Simulation summary

(01-12) InF3 surface, ligand transfer F* + SiHCl(CH3)2 → H* + SiFCl(CH3)2, which hands H to a top In atom (originally bonded to 6 F), 1.17 nm² cell by rev-vdW-DF2//r2SCAN+rVV10 (remark: not checked against measurements; other bonds change too) -> reaction energy (from the separated reactants to the separated products) -0.32 eV, reaction energy (from the separated reactants to the adsorbed products, before desorption) -1.06 eV, desorption energy of the gaseous product 0.74 eV
reaction HfH(NH2)(Cp)* → HfH(Cp)* + NH2* on Hf/N-terminated HfN(100) by r2SCAN+rVV10//rev-vdW-DF2 (remark: this method puts whole depositions too far uphill) -> reaction energy (each species adsorbed separately) 0.90 eV
amorphous SnO2, one triplet O2 molecule, at one cell's bottleneck, in a ring of 5 Sn and 5 O atoms, centred 1.43 Å from the nearest atom of the undisturbed glass, closest contact O to O 2.15 Å by PBE0-D3(BJ) on r2SCAN+rVV10 geometries (remark: not checked against measurements; a learned potential made the glass; the search can miss sites where the gas takes an electron or reacts) -> barrier to permeation (highest point of the easiest path through the glass, relative to the free gas) 3.20 eV, barrier to diffusion (highest point of the easiest path through the glass, relative to the lowest site) 2.23 eV
amorphous mixed oxide of indium, gallium and zinc in the atomic proportions 3:1:1, O atom (bonded to 2 In and 1 Ga at 1.82 to 2.13 Å), defect-free, quenched sample 6 by r2SCAN meta-GGA (remark: such values missed their lab check; a learned potential made the glass) -> quadrupole coupling C_Q of ¹⁷O 5.95 MHz, field-gradient asymmetry η 0.34
AlCl2F(ads) → AlCl2(ads) + F(ads) on Al-terminated D023-ZrAl3(110) by RPBE//rev-vdW-DF2 -> activation barrier from the adsorbed reactant 0.44 eV, energy of the transition state relative to the gas-phase reactant -1.11 eV
amorphous SiO2 slab bearing 4.1 OH per square nanometer of surface, band of the O-H stretch of hydrogen-bonded OH bonded to Si (the 2nd highest in wavenumber of 3 such; one mode per cell) at the reacting site after the step O-H* + SiMe3(OMe) → O-SiMe2(OMe)* + CH4, 1.5 nm² cell by rev-vdW-DF2 (remark: one small patch, and a learned potential made the glass; the product may have lower forms) -> mean length of the stretching bonds 0.995 Å
Al-Sb bond breaking by acid hydrolysis (H3O⁺, aqueous) in the Al(OH)2(H2O)-SbH2 cluster model of AlSb, 3 further explicit waters, etchant at 1 mol/L, hydrolysis by PBE0-D3(BJ)/SMD//B3LYP-D4 (remark: this method missed its lab check; includes the metal's uptake of water; the metal may hold too few waters) -> Gibbs energy of the first transition state relative to the separated reactants (Al-Sb breaks, 25 °C) 22.3 kJ/mol, Gibbs energy of the intermediate relative to the separated reactants (with the bond broken and no new group other than water on the metal, 25 °C) -9.5 kJ/mol, Gibbs energy of the second transition state relative to the separated reactants (H transfer, 25 °C) -4.5 kJ/mol, Gibbs energy of the product complex relative to the separated reactants (25 °C) -66.9 kJ/mol
Ge(111) with one H on each top Ge atom, etch step (*Ge)2GeBr2 + Br(g) → (*Ge)GeBr3 + *Ge• (Br• breaking the Ge-Ge back bond; once the site has reacted with 1 HBr), 1.25 nm² cell by r2SCAN+rVV10 (remark: not checked against measurements; its electronic state is in doubt; without the halogen atom's spin-orbit coupling) -> reaction energy (from the separated reactants to the product) -1.26 eV
CH3CH(CH3)OH adsorbed on Rh(111) precovered with 1.9 (MeCp) per nm², 1.57 nm² cell by r2SCAN+rVV10//rev-vdW-DF2 (remark: the same calculation in rev-vdW-DF2 missed its lab check on clean surfaces; the slab's lower magnetic state isn't used; the clean surface's cell may differ in width; it binds differently on the clean surface) -> change in adsorption energy from the clean surface (positive if weaker) 0.18 eV
amorphous mixed oxide of indium, gallium and zinc in the atomic proportions 1:2:1, H atom (of a hydroxyl; nearest O at 0.968 and 2.55 Å; its O has In at 2.26 Å (which has 6 O), Zn at 2.34 Å (5 O), Zn at 2.42 Å (5 O), In at 2.64 Å (6 O)) at interstitial H (charge -1; as a hydroxyl; nearest metals In at 2.5 Å, Zn at 2.6 Å, In at 2.7 Å, In at 2.7 Å and Zn at 2.8 Å) by HSE06 on r2SCAN geometries (remark: such values missed their lab check, which had only other elements; a learned potential made the glass; it may ionize in a larger cell; metals trap two of the electrons, and in HSE06 such forms are almost never as stable as charge +1; includes a lasting rearrangement of the glass) -> quadrupole coupling C_Q of ²H 0.297 MHz, field-gradient asymmetry η 0.04
HF2⁻/NH4⁺-driven aqueous cleavage of the Si-N bond in the SiO_xN_y model cluster Si(OSiH3)(NH2)2-NHSiH3, 3 further explicit waters, etchant at 1 mol/L, its parts already together, associative path by ωB97M-V/SMD//B3LYP-D4 (remark: this method missed its lab check; probably overstates the barrier, as another protonated group would leave first; another path, with a much lower barrier, may be taken instead; ωB97M-V's Si-N barriers are far below those from measured etch rates) -> gas-phase electronic part of the Gibbs energy barrier at 25 °C 7.4 kJ/mol, continuum solvation part of the Gibbs energy barrier at 25 °C 54.1 kJ/mol, zero-point part of the Gibbs energy barrier at 25 °C -8.4 kJ/mol, thermal enthalpy part of the Gibbs energy barrier at 25 °C 0.0 kJ/mol, entropic (-TΔS) part of the Gibbs energy barrier at 25 °C -0.2 kJ/mol
m-phase HfO2(001) on an amorphous SiO2 layer, O atom (bonded to 1 Si at 1.64 Å and 2 Hf at 2.17 to 2.27 Å; 2.1 Å from the defect's centre; 0.1 Å into the monoclinic HfO2 from the interface) at an O vacancy (charge +2; 0.7 Å into the monoclinic HfO2 from the interface) in a stack by HSE06 hybrid DFT (remark: one small model of the interface) -> intrinsic-atomic-orbital (IAO) charge of O (ground state) -0.87 e
hydroxylated α-Al2O3(0001) slab bearing 15.3 bridging OH per square nanometer of surface, band of the rock of CH3 bonded to Si (mixed with the antisymmetric Si-C stretch of CH3 bonded to Si; the 3rd highest in wavenumber of 3 such; 2 modes per cell) at the reacting site before the step O-SiMe3* + TiCl4 → O-TiCl3* + SiMe3Cl (earlier: SiMe3(NMe2) binds at O-H and loses NMe2 as HNMe2), 1.4 nm² cell by r2SCAN+rVV10 -> share of the named motion in the band 48 %
elementary step Al(CH3)2(Cp)* -> Al(CH3)2* + (Cp)* on the Al/Ru-terminated RuAl(110) slab by r2SCAN+rVV10//rev-vdW-DF2 (remark: this method puts whole depositions too far uphill; an adsorbate's ring lies on the surface, and has nearly left its metal; the slab's lower magnetic state isn't used) -> reaction energy (each species adsorbed separately) -0.28 eV
TiSi [No. 62], Br_i, another low site, Br takes a site of Si and pushes that atom out, Br next to 5 Ti and 2 Si, host Si displaced off the lattice sites, 0.59 Å from the nearest ideal Si site by r2SCAN meta-GGA -> shortest Br-Ti distance 2.33 Å, shortest Br-Si distance 2.90 Å
baddeleyite-type HfO2, (N_O + Sn_Hf) complex, charge +2, spin 1/2, on the O site with 3 Hf at a mean 2.08 Å, about C1 symmetry, nucleus: O with 1 N at 1.39 Å and 3 Hf at 2.25 to 2.28 Å, 1.39 Å from the atom with the most spin by r2SCAN on HSE06 geometries -> quadrupole coupling eQVzz/h of ¹⁷O -11.6 MHz, net spin on the atom (in its Voronoi cell) 0.115 electrons
second intermediate in the aqueous cleavage of the Si-P bond of SiF3-PH2 (a cluster model of phosphorus-doped silicon) by HF, 3 further explicit waters, etchant at 1 mol/L, associative path; at this point: adduct by ωB97M-V/SMD//B3LYP-D4 -> Si-P Wiberg bond order (bond to the leaving group) 0.57, intrinsic atomic orbital charge on the central Si 1.96 e, intrinsic atomic orbital charge on the leaving P 0.28 e
clean Si(111) 2×2 adatom reconstruction, band of the Si-B stretch of BH3 bonded to Si (one mode per cell) at the reacting site after the step B2H6(g) → BH3* + BH3(g) (at an adatom and the nearest rest atom (bare Si and bare Si)), 1.5 nm² cell by r2SCAN+rVV10 (remark: the product may have lower forms) -> mean length of the stretching bonds 2.016 Å, Cartesian force constant between the bond's two atoms (along the bond) 7.0 eV/Å²
monoclinic ZrO2, (Nb_Zr + Y_Zr) complex, charge -1, spin 1/2, about C1 symmetry, nucleus: Zr with 7 O at 2.05 to 2.28 Å, 3.42 Å from the atom with the most spin by HSE06 hybrid DFT (remark: hardly checked against measurements for such a metal; the isotropic part is numerically unsure by about 3 MHz; the isotropic part lacks core polarization) -> principal ⁹¹Zr hyperfine value (smallest in size) -9.92 MHz, principal ⁹¹Zr hyperfine value (middle in size) -10.9 MHz, principal ⁹¹Zr hyperfine value (largest in size) -12.0 MHz
solid Mg(C2H12B2N)2(dme) (C2H12B2N has SMILES [BH3-][N+]([BH3-])(C)C), molecular crystal, space group C2/c, 4 formula units per primitive cell by r2SCAN+rVV10//rev-vdW-DF2 (remark: the same calculation in rev-vdW-DF2 missed its lab check on differences between like compounds; melting and decomposition are ignored) -> log10 of the vapor pressure in Pa (25 °C) -5.2, log10 of the vapor pressure in Pa (150 °C) 1.1, log10 of the vapor pressure in Pa (200 °C) 2.7, log10 of the vapor pressure in Pa (250 °C) 4.0, sublimation temperature at a vapor pressure of 1 Torr 454 K
β-Si3N4(0001) with 6.0 NH2/nm² and 6.0 NH/nm², band of the twist of NH2 bonded to Hf and Si (mixed with the wag of NH2 bonded to Hf and Si; the higher in wavenumber of 2 such; one mode per cell) at the reacting site after the step N-HfCl(NH2)2* + NH3 → N-Hf(NH2)3* + HCl (earlier: HfCl4 binds at N-H and loses Cl as HCl, then NH3 replaces the grafted group's Cl with NH2, releasing HCl (twice)), 1.5 nm² cell by rev-vdW-DF2 (remark: not checked against measurements; the product may have lower forms) -> infrared intensity (per cell, field normal to the surface) 3.1 km/mol
amorphous indium-zinc oxide (1:2 In:Zn), O atom (bonded to 2 In and 2 Zn; 3.93 Å from the defect) at an O vacancy holding one H (charge +1; as H on metal; the missing O was bonded to 1 In and 3 Zn; nearest metals Zn at 1.9 Å, Zn at 2.0 Å, In at 2.3 Å, Zn at 2.6 Å and Zn at 3.4 Å) by r2SCAN meta-GGA (remark: not checked against measurements; a learned potential made the glass; without the cell's charged background, about 0.2 eV higher per unit of positive charge; with the core hole its sign may differ) -> initial-state O 1s binding-energy shift (relative to its element's mean in the defect-free film) -0.08 eV, initial-state O 1s binding-energy shift (relative to the same atom without the defect) -0.15 eV
Aurivillius-phase Ta2Bi2SrO9 [No. 36], B_Ta by r2SCAN with HSE06 band edges (remark: a charge may not be stable; the host's gap is unsure; the carriers probably lie mostly on the host's atoms) -> transition level above valence band (+3/+2) 0.94 eV, transition level below conduction band (+3/+2) 2.83 eV, transition level above valence band (+2/+1) 1.17 eV, transition level below conduction band (+2/+1) 2.60 eV
the reaction Cu(CF3C(O)CC(CF3)O)(cod)* → Cu(cod)* + CF3C(O)CC(CF3)O* on Cu(111), cod: 1,5-cyclooctadiene by rev-vdW-DF2 (remark: this method missed its lab check; no saddle, as the path falls straight to the products; the top lies below the separated reactants or products) -> energy of the proposed path's top above the adsorbed reactant -0.02 eV